DFT results

| formula | symmetry | method | result |
|---|---|---|---|
| Ag4Pd | C2/m | r²SCAN | occupation n_4d per Pd atom 9.6; barycentre of the filled part of the Pd 4d band referenced to the Fermi energy -2.12 eV; occupation n_4d per Ag atom 9.9; barycentre of the filled part of the Ag 4d band referenced to the Fermi energy -4.63 eV |
| InTaF6 | R-3m | r²SCAN | occupation n_2p per F atom 5.5; centre of gravity of the occupied F 2p states with respect to the top of the valence band -4.17 eV |
| Sn3PS4F3 | R3 | r²SCAN | occupation n_5s per Sn atom 1.8; centre of gravity of the occupied Sn 5s states with respect to the top of the valence band -4.29 eV; occupation n_5p per Sn atom 1.1; centre of gravity of the occupied Sn 5p states with respect to the top of the valence band -2.90 eV; occupation n_3p per P atom 1.8; centre of gravity of the occupied P 3p states with respect to the top of the valence band -4.85 eV |
| Ga4Ir3RhLa2 | P-4m2 | r²SCAN | occupation n_5d per Ir atom 8.1; barycentre of the filled part of the Ir 5d band referenced to the Fermi energy -2.60 eV; occupation n_4s per Ga atom 1.1; barycentre of the filled part of the Ga 4s band referenced to the Fermi energy -6.99 eV; occupation n_4p per Ga atom 2.0; barycentre of the filled part of the Ga 4p band referenced to the Fermi energy -3.31 eV |
| CuYAsO | P4/nmm | r²SCAN | occupation n_4d per Y atom 1.4; barycentre of the filled part of the Y 4d band referenced to the Fermi energy -4.30 eV; occupation n_3d per Cu atom 9.7; barycentre of the filled part of the Cu 3d band referenced to the Fermi energy -3.10 eV; occupation n_4s per As atom 1.7; barycentre of the filled part of the As 4s band referenced to the Fermi energy -11.06 eV |
| LiPdIrF6 | P-31c | r²SCAN | occupation n_4d per Pd atom 8.4; centre of gravity of the occupied Pd 4d states with respect to the top of the valence band -2.28 eV; occupation n_5d per Ir atom 6.9; centre of gravity of the occupied Ir 5d states with respect to the top of the valence band -1.98 eV; occupation n_2p per F atom 5.6; centre of gravity of the occupied F 2p states with respect to the top of the valence band -5.27 eV |
| Au6ZrY2 | C2/m | r²SCAN | occupation n_4d per Y atom 2.2; barycentre of the filled part of the Y 4d band referenced to the Fermi energy -2.96 eV; occupation n_4d per Zr atom 3.0; barycentre of the filled part of the Zr 4d band referenced to the Fermi energy -2.83 eV; occupation n_5d per Au atom 9.6; barycentre of the filled part of the Au 5d band referenced to the Fermi energy -4.91 eV |
| Ba2NpSe2S2 | I4/mmm | r²SCAN+rVV10 | occupation n_5p per Ba atom 6.0; centre of gravity of the occupied Ba 5p states with respect to the top of the valence band -13.00 eV; occupation n_6d per Np atom 2.6; occupation n_5f per Np atom 4.0; centre of gravity of the occupied Np 5f states with respect to the top of the valence band -0.78 eV; occupation n_4p per Se atom 5.0 |
| AgMnInCl6 | P42nm | r²SCAN+U | occupation n_5p per In atom 1.4; occupation n_3p per Cl atom 5.5; centre of gravity of the occupied Cl 3p states with respect to the top of the valence band -2.71 eV |
| Cu2Ba3Ge4 | C2/m | r²SCAN | occupation n_5p per Ba atom 6.0; barycentre of the filled part of the Ba 5p band referenced to the Fermi energy -13.57 eV; occupation n_3d per Cu atom 9.8; barycentre of the filled part of the Cu 3d band referenced to the Fermi energy -2.90 eV; occupation n_4s per Ge atom 1.6; barycentre of the filled part of the Ge 4s band referenced to the Fermi energy -8.18 eV |
| Ir2Sr3O9 | R-3c | r²SCAN | occupation n_5d per Ir atom 6.1; centre of gravity of the occupied Ir 5d states with respect to the top of the valence band -5.05 eV; occupation n_2p per O atom 4.9; centre of gravity of the occupied O 2p states with respect to the top of the valence band -3.18 eV |
| N2H8Ge7O15 | C2/c | r²SCAN | occupation n_4p per Ge atom 1.0; centre of gravity of the occupied Ge 4p states with respect to the top of the valence band -4.25 eV; occupation n_2p per O atom 5.0; centre of gravity of the occupied O 2p states with respect to the top of the valence band -2.44 eV |
| thallium cadmium trifluoride | R3c | r²SCAN | occupation n_6s per Tl atom 1.9; centre of gravity of the occupied Tl 6s states with respect to the top of the valence band -1.85 eV; occupation n_6p per Tl atom 0.4; centre of gravity of the occupied Tl 6p states with respect to the top of the valence band -2.48 eV; occupation n_4d per Cd atom 9.9; centre of gravity of the occupied Cd 4d states with respect to the top of the valence band -5.33 eV |
| InBa2TeO6 | Fm-3m | r²SCAN | occupation n_5s per Te atom 1.1; barycentre of the filled part of the Te 5s band referenced to the Fermi energy -10.26 eV; occupation n_5p per Te atom 1.4; barycentre of the filled part of the Te 5p band referenced to the Fermi energy -7.70 eV; occupation n_2p per O atom 5.0; barycentre of the filled part of the O 2p band referenced to the Fermi energy -4.58 eV |
| In2MgGeN4 | I-42m | r²SCAN | occupation n_5s per In atom 0.8; centre of gravity of the occupied In 5s states with respect to the top of the valence band -5.84 eV; occupation n_5p per In atom 1.0; centre of gravity of the occupied In 5p states with respect to the top of the valence band -2.84 eV; occupation n_4s per Ge atom 1.0; centre of gravity of the occupied Ge 4s states with respect to the top of the valence band -9.86 eV |
| ZnCu2Pt | P4/mmm | r²SCAN | occupation n_5d per Pt atom 9.3; barycentre of the filled part of the Pt 5d band referenced to the Fermi energy -3.58 eV; occupation n_3d per Cu atom 9.8; barycentre of the filled part of the Cu 3d band referenced to the Fermi energy -2.98 eV; occupation n_3d per Zn atom 10; barycentre of the filled part of the Zn 3d band referenced to the Fermi energy -7.59 eV |
| LaInBi2 | P4/mmm | r²SCAN+rVV10 | occupation n_6s per Bi atom 1.7; barycentre of the filled part of the Bi 6s band referenced to the Fermi energy -11.00 eV; occupation n_6p per Bi atom 3.2; barycentre of the filled part of the Bi 6p band referenced to the Fermi energy -2.72 eV |
| OsCd2Na3O6 | C2/m | r²SCAN | occupation n_4d per Cd atom 9.9; centre of gravity of the occupied Cd 4d states with respect to the top of the valence band -7.52 eV; occupation n_5d per Os atom 5.3; centre of gravity of the occupied Os 5d states with respect to the top of the valence band -4.10 eV; occupation n_2p per O atom 5.1; centre of gravity of the occupied O 2p states with respect to the top of the valence band -3.17 eV |
| Sn3In12Mg | P4/mmm | r²SCAN | occupation n_5s per In atom 1.3; barycentre of the filled part of the In 5s band referenced to the Fermi energy -4.59 eV; occupation n_5p per In atom 1.8; barycentre of the filled part of the In 5p band referenced to the Fermi energy -3.68 eV; occupation n_5s per Sn atom 1.6; barycentre of the filled part of the Sn 5s band referenced to the Fermi energy -6.45 eV |
| GaMoTi | I4/mmm | r²SCAN | occupation n_3d per Ti atom 2.8; barycentre of the filled part of the Ti 3d band referenced to the Fermi energy -1.37 eV; occupation n_4d per Mo atom 5.3; barycentre of the filled part of the Mo 4d band referenced to the Fermi energy -2.60 eV; occupation n_4s per Ga atom 1.2; barycentre of the filled part of the Ga 4s band referenced to the Fermi energy -6.82 eV |
| MgV3O6 | P1 | r²SCAN+U | occupation n_3d per V atom 3.1; centre of gravity of the occupied V 3d states with respect to the top of the valence band -3.16 eV; occupation n_2p per O atom 5.0; centre of gravity of the occupied O 2p states with respect to the top of the valence band -4.73 eV |
| TiBiKO4 | P21/c | r²SCAN | occupation n_3p per K atom 5.9; centre of gravity of the occupied K 3p states with respect to the top of the valence band -12.06 eV; occupation n_6s per Bi atom 1.8; centre of gravity of the occupied Bi 6s states with respect to the top of the valence band -8.04 eV; occupation n_6p per Bi atom 1.3; centre of gravity of the occupied Bi 6p states with respect to the top of the valence band -3.43 eV |
| BiCaCsI6 | P312 | r²SCAN+rVV10 | occupation n_5p per Cs atom 6.0; centre of gravity of the occupied Cs 5p states with respect to the top of the valence band -7.08 eV; occupation n_6s per Bi atom 2.0; centre of gravity of the occupied Bi 6s states with respect to the top of the valence band -9.87 eV; occupation n_6p per Bi atom 2.3; occupation n_5p per I atom 5.5 |
| AlCoFeB2 | Amm2 | r²SCAN | occupation n_3d per Fe atom 6.9; barycentre of the filled part of the Fe 3d band referenced to the Fermi energy -2.70 eV; occupation n_3d per Co atom 7.9; barycentre of the filled part of the Co 3d band referenced to the Fermi energy -2.73 eV; occupation n_3p per Al atom 2.2; barycentre of the filled part of the Al 3p band referenced to the Fermi energy -5.04 eV |
| Ti2CuGa2 | P4/mbm | r²SCAN | occupation n_3d per Ti atom 2.9; barycentre of the filled part of the Ti 3d band referenced to the Fermi energy -1.57 eV; occupation n_3d per Cu atom 9.6; barycentre of the filled part of the Cu 3d band referenced to the Fermi energy -3.54 eV; occupation n_4s per Ga atom 1.2; barycentre of the filled part of the Ga 4s band referenced to the Fermi energy -7.07 eV |
| Ag2Mn2GeS6 | C2/m | r²SCAN | occupation n_4d per Ag atom 9.8; centre of gravity of the occupied Ag 4d states with respect to the top of the valence band -3.60 eV; occupation n_3d per Mn atom 5.2; centre of gravity of the occupied Mn 3d states with respect to the top of the valence band -3.34 eV; occupation n_4s per Ge atom 1.3; centre of gravity of the occupied Ge 4s states with respect to the top of the valence band -9.87 eV |
| SiAs2Te4 | R-3m | r²SCAN+rVV10 | occupation n_3p per Si atom 2.3; barycentre of the filled part of the Si 3p band referenced to the Fermi energy -4.70 eV; occupation n_4s per As atom 1.9; barycentre of the filled part of the As 4s band referenced to the Fermi energy -11.23 eV; occupation n_4p per As atom 3.1; barycentre of the filled part of the As 4p band referenced to the Fermi energy -4.54 eV |
| caesium manganese chloride | R-3m | r²SCAN+U+rVV10 | occupation n_5p per Cs atom 6.0; centre of gravity of the occupied Cs 5p states with respect to the top of the valence band -6.66 eV; occupation n_3d per Mn atom 5.2; centre of gravity of the occupied Mn 3d states with respect to the top of the valence band -2.75 eV; occupation n_3p per Cl atom 5.7; centre of gravity of the occupied Cl 3p states with respect to the top of the valence band -2.16 eV |
| CsNpWO6 | Imma | r²SCAN+U | occupation n_5p per Cs atom 6.0; centre of gravity of the occupied Cs 5p states with respect to the top of the valence band -7.56 eV; occupation n_6d per Np atom 1.6; centre of gravity of the occupied Np 6d states with respect to the top of the valence band -3.96 eV; occupation n_5f per Np atom 3.5; centre of gravity of the occupied Np 5f states with respect to the top of the valence band -1.63 eV |
| SrPd2Al5 | Immm | r²SCAN | occupation n_4d per Pd atom 9.3; barycentre of the filled part of the Pd 4d band referenced to the Fermi energy -4.20 eV; occupation n_3p per Al atom 2.2; barycentre of the filled part of the Al 3p band referenced to the Fermi energy -3.19 eV |
| GaCo2La5 | I4/mcm | r²SCAN | occupation n_4s per Ga atom 1.2; barycentre of the filled part of the Ga 4s band referenced to the Fermi energy -5.80 eV; occupation n_4p per Ga atom 2.2; barycentre of the filled part of the Ga 4p band referenced to the Fermi energy -1.14 eV |
| Ru2BaO8 | C2/m | r²SCAN | occupation n_5p per Ba atom 5.9; barycentre of the filled part of the Ba 5p band referenced to the Fermi energy -12.27 eV; occupation n_4d per Ru atom 5.2; barycentre of the filled part of the Ru 4d band referenced to the Fermi energy -6.92 eV; occupation n_2p per O atom 4.6; barycentre of the filled part of the O 2p band referenced to the Fermi energy -4.21 eV |